## gaseous Sn(Me-amd)2⁻, doublet, rearranged, anion of: bis(N,N'-dimethylacetamidinato)tin
ωB97X-D3(BJ) results
remark: the ion is at best metastable
shortest Sn-N distance: 2.185 Å